Compound  Space group  System  Functional  Electron affinity (EA) [eV]
In₅P₂As₂Sb (100) surface  I4̄m2  8.6 Å slab  revTPSS  3.85
GaAl₄As₅ (100) surface  Imm2  8.0 Å slab  PBE  4.14
scandium aluminate (112̄0) surface  R3c  10.2 Å slab  PBEsol  2.88
In2PAs  P3m1  (11-20) surface, 8.4 Å film  HSE06@PBE  3.70
AlGaMgO4  R3m  (11-20) surface, 7.9 Å film  vdW-DF  3.27
MgCd₂Zn₃O₆ (100) surface  C2  15.2 Å slab  PBE  4.86
BaZn₂As₂  -  (101) surface slab, thickness ≈ 8 Å, indices referred to the ordered cell, P substituted for the outermost As  PBE  3.72
rutile magnesium fluoride (001) surface  -  10.8 Å slab  TPSS  1.55